Calculated properties

DFT (r2SCAN) gives a substitutional Nb impurity at the Fe site (NbFe) in CuAl2-type iron distannide (12.5% Nb substitution) (remark: not the ground state) an a of 6.688 angstrom, a c-axis length of 5.324 angstrom, an average distance from the dopant site to its 10 nearest neighbors of 2.868 angstrom and a relative change in mean atomic volume of 2.701 %.
r2SCAN+rVV10 predicts that TiPtSe2Te2 (Cm) has an a of 13.85 angstrom, a lattice constant b of 3.747 angstrom, a c-axis length of 6.312 angstrom, a ρ of 7.432 g/cm^3, an average nearest-neighbor distance of 2.546 angstrom and a mean separation ⟨d⟩ between selenium and its 3 closest neighbors of 2.543 angstrom.
DFT (r2SCAN) predicts that a substitutional Ti impurity at the In site (TiIn) in D022 Pd₃In (1 in every 8 substituted) has an a of 4.085 angstrom, a c-axis length of 7.596 angstrom, an average distance from the dopant site to its 12 nearest neighbors of 2.767 angstrom and a relative change in mean atomic volume of -0.814 %.
DFT (r2SCAN) predicts that a substitutional H impurity at the N site (HN) in δ′-niobium(III) nitride (1 in every 18 substituted) has an a of 2.980 angstrom, a c-axis length of 5.539 angstrom, an average distance from the dopant site to its 6 nearest neighbors of 2.204 angstrom and a relative change in mean atomic volume of -0.098 %.
DFT (r2SCAN) predicts that In3Al3NP5 (P3m1) has an a of 3.912 angstrom and a c-axis length of 19.27 angstrom.
DFT (r2SCAN) predicts that a substitutional Sn impurity at the In site (SnIn) (site 1 of 5) in ordered In₂.₅Al₀.₅N₂As (#156) (1 in every 15 substituted) has an a of 3.686 angstrom, a c-axis length of 18.77 angstrom, a ⟨d_NN⟩ at the dopant site of 2.124 angstrom and a relative change in mean atomic volume of 0.524 %.
DFT (r2SCAN) gives Al3 Ru2 (#69) an a of 4.350 angstrom, a lattice constant b of 4.351 angstrom, a c-axis length of 14.28 angstrom, a ρ of 6.957 g/cm^3, an average nearest-neighbor distance of 2.541 angstrom and a mean separation ⟨d⟩ between aluminum and its 14 closest neighbors of 2.776 angstrom.
DFT (r2SCAN) gives Se substituting for O (site 1 of 4) in SrGa4O7 (C2/c) (1 in 14) an a of 14.08 angstrom, a lattice constant b of 9.537 angstrom, a c-axis length of 5.727 angstrom, an average distance from the dopant site to its 2 nearest neighbors of 2.313 angstrom and a relative change in mean atomic volume of 7.248 %.
DFT (r2SCAN) predicts that a substitutional Rh impurity at the Al site (RhAl) (site 2 of 2) in D022 niobium trialuminide (#139) (1 in every 27 substituted) has an a of 3.819 angstrom, a c-axis length of 8.661 angstrom, an average distance from the dopant site to its 12 nearest neighbors of 2.766 angstrom and a relative change in mean atomic volume of 0.145 %.
DFT (r2SCAN) predicts that Au1 Zn4 Zr1 (#191) has an a of 4.294 angstrom and a c-axis length of 6.002 angstrom.
DFT (r2SCAN) gives MgPd7Te2 (I4/mmm) an a of 4.001 angstrom and a c-axis length of 22.33 angstrom.
DFT (r2SCAN) predicts that a substitutional Cu impurity at the Ir site (CuIr) in Ir1 Mg4 Zn1 (#140) (1 in every 8 substituted) has an a of 6.441 angstrom, a c-axis length of 11.04 angstrom, an average distance from the dopant site to its 10 nearest neighbors of 2.722 angstrom and a relative change in mean atomic volume of 0.125 %.
DFT (r2SCAN) gives O4 W1 Y1 (#65) an a of 6.800 angstrom, a lattice constant b of 6.941 angstrom, a c-axis length of 3.299 angstrom, a ρ of 7.182 g/cm^3, an average nearest-neighbor distance of 1.998 angstrom and a minimum distance between any two atoms of 1.888 angstrom.
DFT (r2SCAN) gives Ca1 F6 Mn1 (#148) an a of 5.193 angstrom and a c-axis length of 14.21 angstrom. Measurements on it find a = 5.21, c = 14.13 Å (LiSbF6 type).
hybrid DFT (HSE06) gives a substitutional Zn impurity at the Ga site (ZnGa) in GaNbO₄ (gallium orthoniobate) (#12) (16.7% Zn substitution) an a of 12.59 angstrom, a lattice constant b of 3.782 angstrom, a c-axis length of 6.643 angstrom, an average distance from the dopant site to its 6 nearest neighbors of 2.133 angstrom and a relative change in mean atomic volume of 1.281 %.
DFT (r2SCAN) predicts that a substitutional Li impurity at the Cu site (LiCu) in Ag1 Cu1 Sc1 Y1 (#99) (1 in every 8 substituted) has an a of 3.424 angstrom, a c-axis length of 6.978 angstrom, an average distance from the dopant site to its 13 nearest neighbors of 3.112 angstrom and a relative change in mean atomic volume of 0.961 %.